First-principles data

Task: estimate the r²SCAN+rVV10 result for ScAlSe3 (space group Pnma) (at 300 K).
Answer: median speed (heat carriers along the best direction) 1.8 km/s and median lifetime (heat carriers along the best direction) 21 ps

Q: What does r²SCAN give for fergusonite-type europium tantalate?
A: The mean on site force constant (Eu) is 212 N/m, the mean on site force constant (Ta) is 589 N/m and the mean on site force constant (O) is 219 N/m.

Task: estimate the r²SCAN result for yttrium oxytungstate (Y2WO6) (space group P42/mnm) (at 600 K).
Answer: lattice thermal conductivity 3.7 W/(m K), isotopically pure lattice thermal conductivity 3.7 W/(m K), lattice thermal conductivity in 100 nm grains 3.1 W/(m K), lattice thermal diffusivity 1.3 mm²/s, isochoric heat capacity 2.85 MJ/(m³ K) and heat capacity weighted anharmonic linewidth percent of frequency 6.1

Task: estimate the HSE06 + SOC result for n-type carriers in In2GeSe4 (space group C2/m).
Answer: Seebeck coefficient at 900 K (doping 1e+18 per cm³) -111 μV/K, Seebeck coefficient at 900 K (doping 1e+19 per cm³) -340 μV/K, Seebeck coefficient at 900 K (doping 1e+20 per cm³) -226 μV/K and Seebeck coefficient at 900 K (doping 1e+21 per cm³) -78 μV/K

Task: estimate the HSE06 + SOC result for mobile holes (h⁺) in Ca2Ag3AsO6 (space group C2/m).
Answer: Seebeck coefficient at 300 K (doping 1e+18 per cm³) 578 μV/K, Seebeck coefficient at 300 K (doping 1e+19 per cm³) 381 μV/K, Seebeck coefficient at 300 K (doping 1e+20 per cm³) 195 μV/K and Seebeck coefficient at 300 K (doping 1e+21 per cm³) 85 μV/K

Task: estimate the r²SCAN result for LaZnPO (space group P4/nmm) (at 300 K).
Answer: frequency below which heat is carried in 100 nm grains (50%) 83 cm-1 and frequency below which heat is carried in 100 nm grains (90%) 350 cm-1

Q: What does HSE give for the Ti 2p3/2 core level of Ti3AlC4 (space group Pm-3m)?
A: The binding energy from the Fermi level is 453.98 eV.

Task: estimate the r²SCAN result for BaSn2O3 (space group C2).
Answer: largest Pockels coefficient 4.66 pm/V, largest n3r 51.3 pm/V and largest n3r over the permittivity along the field 3.43 pm/V